Computed values

When a (110)-oriented surface of tetragonal TaPd (space group P4/nmm, #129) (thickness t = 7.0 Å) is calculated with r2SCAN+SOC, the average DOS within approximately ±0.2 eV of the Fermi level is 0.698 states/eV per atom.

When the (001) surface of In6GaBi2 (space group C2/m) (7.9 Å film) is calculated with DFT-HSE06, the average DOS within approximately ±0.2 eV of the Fermi level is 0.373 states/eV per atom.

We ran PBEsol+SOC on the (110) surface of MnPt2Al (space group P4/mmm) (8.0 Å film) (remark: not the ground state; doubtful) and found that its average DOS within approximately ±0.2 eV of the Fermi level is 0.487 states/eV per atom.

We ran DFT (LDA) on a (101)-oriented surface of tetragonal Ta3Mo2Fe (space group P4/mmm, #123) (thickness t = 9.0 Å) and found that its average DOS within approximately ±0.2 eV of the Fermi level is 0.932 states/eV per atom, its spin polarization ratio near the Fermi energy is 4.10 % and its maximum local spin moment is 0.705 Bohr magnetons.